Calculated properties

At the r²SCAN level, ScCo₂Al₁₀ in Cmcm shows an optical absorption per unit volume of a small spherical particle in water between 400 and 700 nm of 9.5 μm²/μm³ and an optical absorption per unit volume of a small spherical particle in water between 700 and 1350 nm of 3.3 μm²/μm³.